Zr3AlC2 MAX phase, O incorporated on the C sublattice, 1/12 substitution by HSE06 → substitutional energy -3.4 eV
VSiSb (P4/nmm), Mo incorporated on the vanadium sublattice, 1/8 substitution by MS1 → substitutional energy 0.3 eV
Pd9CuSn2 (P4/mmm), Ni incorporated on the Pd sublattice (site 1 of 4), 1/18 substitution by PET-OMat-S (machine-learned potential) → substitutional energy 0.2 eV
Cr3Al (Pm-3n), Pb incorporated on the Al sublattice, 1/8 substitution by BLYP (remark: doubtful: it includes the strain energy of another functional's geometry) → substitutional energy 3.4 eV
blue gold (AuIn2), Si incorporated on the Au sublattice, 1/8 substitution by PET-OMat-S (machine-learned potential) → substitutional energy 1.5 eV
Hf2Zr2N3 (Cm), S incorporated on the N sublattice (site 3 of 6), 1/18 substitution by HSE06 → substitutional energy 2.0 eV
Ga4N3As (Pm), P substituting for As, 1 in 4 by HSE06 (remark: doubtful: it includes the strain energy of another functional's geometry) → substitutional energy -0.7 eV
RbAuTe (P6_3/mmc), Ba incorporated on the Rb sublattice, 1/8 substitution by PET-OMat-S (machine-learned potential) → substitutional energy -1.1 eV